crystal	space group	theory	remark	E_f [eV/atom]
Cu3Al2InSe6	C2	PET-OMat-S+D3(BJ) (machine-learned potential)	-	-0.42
Sc6In2N	Fm-3m	hybrid DFT (HSE06)	doubtful: it includes the strain energy of another functional's geometry	-0.81
Sc3Ag3ReSe8	R-3m	PET-OMat-S (machine-learned potential)	-	-0.80
In4SnC2Te	P-6m2	DFT (PBEsol)	-	0.62
ScAgSe2	R-3m	rVV10	-	-1.03
CaZnCdTeO6	R3	SCAN	doubtful: it includes the strain energy of another functional's geometry	-1.80
La2Pt3Cd3	Amm2	DFT (r2SCAN)	-	-0.70
V5WRu4	P4/mmm	DFT (r2SCAN)	-	-0.28